First-principles data

With r2SCAN+U+rVV10, we obtain for α-VTeO$_4$ an elastic constant (C44) of 57.0 GPa, an elastic constant (C55) of 38.1 GPa, an elastic constant (C66) of 30.9 GPa, an elastic constant (C15) of -0.9 GPa, an elastic constant (C25) of 4.3 GPa and an elastic constant (C35) of -4.8 GPa.